Ga substituting for Ta in Ta2N (space group P-31m) (5.56% Ga) was studied in LDA, where its density of states within about 0.4 eV of the Fermi level equals 0.350 states/eV per atom.

MnPd7 (space group Fm-3m) was studied in PBEsol (remark: not the ground state), where its density of states within about 0.4 eV of the Fermi level equals 1.239 states/eV per atom, its spin polarisation near the Fermi level equals -0.89 % and its largest spin moment on one atom equals 4.085 μB.

Within LDA, the point defect Na_Ca in cubic InCa3O (space group Pm-3m) (Na doping level: 4.17%) is found to have a density of states within about 0.4 eV of the Fermi level of 0.568 states/eV per atom.

tetragonal OsCoV2 (space group P4/mmm) was studied in r2SCAN, where its density of states within about 0.4 eV of the Fermi level equals 0.705 states/eV per atom, its spin polarisation near the Fermi level equals 57.86 %, its largest spin moment on one atom equals 1.603 μB and its orbital moment of the most magnetic element equals 0.052 μB.